DFT results

orthorhombic Ca₃AuN (1 0 1) in Pnma was studied in r²SCAN, where its specific surface energy equals 0.69 J/m².

ditantalum silicide (Ta$_2$Si) in Fddd was studied in r²SCAN, where its D$_{calc}$ equals 13.50 g/cm^3, its signed distance to the hull of all other phases (positive above) equals 6 meV/atom, its cohesive energy (E$_{coh}$) equals 7.42 eV/atom and its density of states at the Fermi energy equals 0.53 per eV per atom. Experiment gives Ta2Si (C16, I4/mcm) a density of 13.5 g/cm³ (calculated from lattice constants).

CdGa$_6$Te$_{10}$ in C2 was studied in r2SCAN+rVV10, where its computed direct band gap equals 1.06 eV.

Li$_6$Mn$_2$O$_7$ in C2/c was studied in r2SCAN+U, where its computed energy band gap equals 2.00 eV.

SrGa(HAsO$_4$)(AsO$_4$)·2H$_2$O(10-1) surface in P2$_1$ was studied in r2SCAN+rVV10, where its specific surface energy equals 0.72 J/m².

Ni$_6$Zn$_3$In in P2$_1$/m was studied in PBEsol, where its D$_{calc}$ equals 9.25 g/cm^3, its signed distance to the hull of all other phases (positive above) equals 26 meV/atom and its density of states at the Fermi energy equals 0.52 per eV per atom.

HfZr7Mo8O32 in I-42m was studied in r2SCAN+U, where its ΔH$_f$ equals -2.90 eV/atom.

Within r2SCAN+rVV10, NbBS in R-3m is found to have a V/N of 14.1 Å³/atom.

Within HSE06, SrCu$_2$SiS$_4$ in P3$_1$21 is found to have a total magnetic moment per atom of 0.00 Bohr magnetons per atom.

tetragonal ErCu₈Al₄ in I4/mmm was studied in r²SCAN, where its rigidity modulus equals 67 GPa and its Young's modulus equals 172 GPa.

Within r2SCAN+rVV10, PtCr2O8 in P-3 is found to have a V/N of 13.3 Å³/atom.

Within r²SCAN, Ti$_2$GaGe$_3$ in Amm2 is found to have a bulk modulus B$_0$ of 119 GPa.